DFT results

formula	case	theory	remark	lower principal epitaxial strain of the electrode on the film (tensile positive) [%]	maximum principal strain of the electrode matched to the film (tensile positive) [%]
Au(001)/P4mm-KNbO3(001)/Au(001) junction in short circuit	16 cation layers, NbO2 below, KO above, fcc Au lattice-matched to the film, abrupt interfaces, monodomain	r2SCAN+rVV10	not checked against measurements	-3.5	-3.5
shorted PbTiO3 FeCAP (P4mm phase, (001) orientation) with NbO2-terminated SrNbO3(001) on both sides	17 cation planes thick, ending in PbO, cubic perovskite SrNbO3 strained to fit the film, started as one domain	r2SCAN+rVV10	not checked against measurements	-3.7	-3.7
a shorted capacitor of polar (Pca21) ZrO2 (001) between Pt(110) electrodes	8 cation planes thick, fcc Pt strained to fit the film, abrupt single-domain model, polarization counted from cubic fluorite	r2SCAN+rVV10	not checked against measurements	-5.3	-3.6
short-circuited Ir(110)/HfO2(001)/Ir(110) capacitor with a monoclinic (P21/c) film	8 cation planes, film clamped to the polar phase's lattice, twofold axis a along the polar phase's long axis, fcc Ir strained to the film, abrupt single-domain model	r2SCAN+rVV10	not checked against measurements	-4.0	-2.3
(100)-oriented tetragonal HfO2 film (P42/nmc) sandwiched between short-circuited nitrogen-terminated TiN(111) electrodes	8-cation-layer film on the polar-phase lattice, indexed pseudocubically, 4-fold axis in the plane parallel to the polar phase's long axis, rock-salt TiN coherently strained to the film, sharp interfaces, monodomain	r2SCAN+rVV10	not checked against measurements	0.7	1.0